DFT results

r2SCAN meta-GGA run on monoclinic NiAu₂Ga₂ [P2₁/m] finished: V/N = 16 Å³/atom
HSE06 hybrid DFT run on orthorhombic KMnO₄ [Pnma] finished: calculated E_g = 3.3 eV
r²SCAN+rVV10 run on monoclinic La₄Bi₂AsN₂ [C2/m] finished: La 5d PDOS per atom integrated over occupied states = 1.8, centroid of the occupied La 5d PDOS (E_F = 0) = -2.30 eV, La 4f PDOS per atom integrated over occupied states = 0.2, centroid of the occupied La 4f PDOS (E_F = 0) = -1.42 eV, Bi 6s PDOS per atom integrated over occupied states = 1.7, centroid of the occupied Bi 6s PDOS (E_F = 0) = -10.26 eV
r2SCAN meta-GGA run on orthorhombic K₂Au₃ [Immm] finished: DOS at E_F = 0.20 per eV per atom
r2SCAN meta-GGA run on tetragonal HfZr₂Ir [I4̄2m] finished: magnetization M = 0.1 μB per atom
r2SCAN meta-GGA run on orthorhombic Pd₆ZnAl₅ [Immm] finished: shortest Pd–Al bond length = 2.62 Å, shortest Pd–Zn bond length = 2.66 Å
HSE06 hybrid DFT run on AmVO4 [Fddd] finished: calculated min. direct gap = 3.11 eV
r²SCAN+U run on RbBe2VF8 [R-3] finished: energy above the convex hull = 8 meV per atom, crystallographic density D_x = 3.12 g/cm3
r2SCAN meta-GGA run on TaMnFeAl [F-43m] finished: shortest Mn–Al bond length = 2.65 Å, shortest Ta–Fe bond length = 2.65 Å, shortest Ta–Mn bond length = 2.65 Å
r2SCAN meta-GGA run on triclinic In₂Ti₃S₆ [P1̄] finished: ω_p = 1.27 eV, root mean square (RMS) electron velocity on the Fermi surface = 2.24 ×10⁵ m/s, ρ·λ = 71.3 ×10⁻¹⁶ Ω m², minimum plasma frequency = 0.56 eV, largest intraband plasma frequency = 2.02 eV, product of bulk resistivity and mean free path (ρ_0λ) along the optimal axis = 29.5 ×10⁻¹⁶ Ω m²
r2SCAN meta-GGA run on rhombohedral Sc₂Au₄ZnAl [R3̄m] finished: real part of the dielectric constant at a wavelength of 633 nm = -8.7, ε_2 at 633 nm = 8.2
r2SCAN meta-GGA run on hexagonal ScNbRh₆ [P6̄m2] finished: mean Bader charge on scandium atoms = 1.61 e, mean Bader charge on niobium atoms = 1.47 e, mean Bader charge on rhodium atoms = -0.51 e
r2SCAN meta-GGA run on monoclinic Au₄InSb [Cm] (remark: metallic, and in good metals electrons carry most of the heat) finished: Pugh ratio (K/G) = 12.2, longitudinal sound velocity = 2.74 km s⁻¹, shear wave velocity = 0.74 km s⁻¹, average sound velocity = 0.85 km s⁻¹, Debye temperature θ_D = 90 K, κ_min = 0.30 W/mK
r²SCAN+rVV10 run on monoclinic La₆Sb₂AsSe₃ [C2/m] finished: shortest La–As bond length = 3.06 Å, shortest La–Se bond length = 3.07 Å, shortest La–Sb bond length = 3.17 Å
r²SCAN+rVV10 run on C30H48O2 [P-1] finished: shortest C–H bond length = 1.08 Å, shortest C–O bond length = 1.35 Å, distance between nearest carbon atoms = 1.37 Å
r2SCAN meta-GGA run on cubic Hf₄Rh₇Sn₆ [Im3̄m] finished: average Bader volume of Hf = 14.6 Å^3, average Bader volume of Rh = 19.1 Å^3, average Bader volume of Sn = 19.2 Å^3
r2SCAN meta-GGA run on triclinic Zn₃Sn [P1̄] finished: elastic stiffness C45 = 1.6 GPa, elastic stiffness C46 = 2.2 GPa, elastic stiffness C56 = 0.3 GPa
r²SCAN shifted to the HSE06 gap run on trigonal BaGeWO₆ [P3̄1c] finished: ordinary-ray index of refraction at a wavelength of 589 nm = 2.04, real part of the refractive index for E ∥ c at 589 nm = 1.96
r²SCAN + spin-orbit coupling run on Mg3HgS4 [P-43m] finished: SOC-corrected r2SCAN band gap = 2.38 eV
r²SCAN+rVV10 run on orthorhombic CaSn₄Te₅ [Immm] finished: electron mass parallel to the b-axis = 0.056 m_e, electron effective mass along the a axis = 0.45 m_e, m_e* along c = 0.95 m_e
r2SCAN meta-GGA run on tetragonal MnNi₃Zn₂ [P4/mmm] finished: mean Bader charge on manganese atoms = 0.61 e, mean Bader charge on nickel atoms = -0.35 e, mean Bader charge on zinc atoms = 0.22 e
r²SCAN+rVV10 run on rhombohedral La₇SbBr₁₂ [R3̄] finished: DOS at E_F with SOC = 0.37 per eV per atom
r2SCAN meta-GGA run on tetragonal Li₂CeNdO₂Te₂ [P4mm] finished: in-plane electron effective mass m*_ab = 6.2 m_e, m_e* along c = 3.3 m_e
r2SCAN meta-GGA run on CaLaAu4 [Imm2] finished: distance between nearest gold atoms = 2.75 Å, shortest Ca–Au bond length = 3.21 Å, shortest La–Au bond length = 3.21 Å